DFT results

sinoite (disilicon dinitride oxide), complex of a C substitutional on N and a C substitutional on N, charge 0, spin 1, about C1 symmetry, nucleus: C with 3 Si at 1.81 to 1.82 Å, part of the defect and with the most spin | DD-PBE0 on HSE06 geometries | ¹³C Fermi contact term a: 42.0 MHz | dipolar ¹³C hyperfine coupling constant T (A∥ = a_iso + 2T): 33.2 MHz | spin density integrated over the atom's Voronoi cell: 0.842 electrons
amorphous In-Ga-Zn oxide (In:Ga:Zn = 1:1:2), O atom (bonded to 2 In and 1 Ga; 3.91 Å from the defect) at an O vacancy holding two H (charge +2; as one H on metal and a hydroxyl; the missing O was bonded to 1 In, 1 Ga and 2 Zn; nearest metals Zn at 2.0 Å, Zn at 2.0 Å, In at 2.2 Å, Ga at 2.4 Å and Zn at 3.4 Å) | r2SCAN (remark: such values missed their lab check; a learned potential made the glass) | oxygen-17 quadrupolar coupling C_Q: 5.75 MHz | quadrupolar asymmetry parameter ηQ: 0.60
amorphous InGaZnO_x (In/Ga/Zn molar ratio 3/2/1), O atom (bonded to 2 In, 1 Ga and 1 Zn; 2.96 Å from the defect) at interstitial H (charge -1; as H on metal; nearest metals Ga at 1.6 Å, Ga at 2.9 Å, In at 3.0 Å, Zn at 3.5 Å and Ga at 3.5 Å) | LAK on r²SCAN geometries (remark: such values missed their lab check; a learned potential made the glass; usually not the lowest form at this charge) | oxygen-17 quadrupolar coupling C_Q: -1.76 MHz
amorphous InGaZnO_x (In/Ga/Zn molar ratio 3/1/1), In atom (bonded to 5 O; 2.76 Å from the defect) at an O vacancy holding one H (charge +1; as H on metal; the missing O was bonded to 1 In and 2 Ga; nearest metals Ga at 1.9 Å, Ga at 2.2 Å, In at 2.8 Å, In at 3.4 Å and In at 3.5 Å) | r2SCAN (remark: such values missed their lab check, which had only other elements; a learned potential made the glass) | ¹¹⁵In quadrupolar coupling constant C_Q: 288 MHz | quadrupolar asymmetry parameter ηQ: 0.64
non-crystalline Ga-Zn oxide of metal composition Ga:Zn = 1:2, H atom (neighbours Ga at 1.60 Å (which has 3 O); nearest O at 2.73 and 2.73 Å) at an O vacancy holding one H (charge 0; as H on metal; the missing O was bonded to 3 Ga; nearest metals Ga at 1.7 Å, Ga at 1.9 Å, Ga at 2.3 Å, Zn at 3.4 Å and Zn at 3.7 Å) | LAK on r²SCAN geometries (remark: not checked against measurements; a learned potential made the glass; it may ionize in a larger cell; this form is never the stable one in HSE06) | isotropic hyperfine coupling a_iso(¹H): 89 MHz | smallest-magnitude eigenvalue of the ¹H hyperfine matrix: 83.0 MHz | ¹H hyperfine coupling tensor principal component (intermediate in magnitude): 85.0 MHz | ¹H HFCC (largest-magnitude principal component): 100 MHz
non-crystalline Ga-Zn oxide of metal composition Ga:Zn = 5:1, O atom (bonded to 3 Ga; 2.81 Å from the defect) at an O vacancy with one H 3.9 Å away (charge +1; as H on metal; the missing O was bonded to 3 Ga; the metals nearest to the vacant site are Ga at 1.8 Å, Ga at 2.1 Å, Ga at 2.4 Å, Ga at 2.9 Å and Ga at 3.2 Å) | r2SCAN (remark: such values missed their lab check; a learned potential made the glass) | oxygen-17 quadrupolar coupling C_Q: 6.06 MHz | quadrupolar asymmetry parameter ηQ: 0.46
m-hafnium dioxide, complex of a Ba substitutional on Hf and a Ba substitutional on Hf, charge -1, spin 1/2, about C1 symmetry, nucleus: Hf with 7 O at 2.01 to 2.28 Å, 2.01 Å from the atom with the most spin | DD-PBE0 on HSE06 geometries (remark: this charge is never the stable one; the isotropic part lacks core polarization) | ¹⁷⁷Hf isotropic hyperfine parameter a_iso: -25.3 MHz | axial part (A∥ − A_iso)/2 of the ¹⁷⁷Hf hyperfine tensor: -0.68 MHz
cubic BAs (F-43m), Na on B's site, charge -2, Na relaxed off the site, like an interstitial beside a vacancy, no free-carrier scattering, 1e20 defects/cm³, 300 K, relaxation-time approximation | r²SCAN + T-matrix and Boltzmann transport (remark: this method missed its lab check on dopants that give free carriers) | upper cutoff frequency for 50% of the cumulative phonon thermal conductivity: 1.5 THz | phonon mean free path at 50% cumulative thermal conductivity: 1400 nm